DFT results

When an O monovacancy near the interface of HfO2-capped, In-terminated InP(001) (0.3 Å into the amorphous HfO2 from interface 1, the upper cation-terminated (001) face of InP against HfO2, at a site bonded to 1 Hf + 2 In) is calculated with DFT-HSE06 (remark: one site in one model; a metastable level; includes a wider rearrangement of the stack; this method missed its lab check; includes rebonding), the vertical level above valence band of InP (charge +1 to 0) is 1.95 eV, the relaxation energy after the vertical transition (charge +1 to 0) is 1.10 eV, the vertical level above valence band of InP (charge 0 to +1) is 0.63 eV, the relaxation energy after the vertical transition (charge 0 to +1) is 0.22 eV and the mass-weighted displacement ΔQ between the charge states (+1/0) is 13.1 amu^½ Å.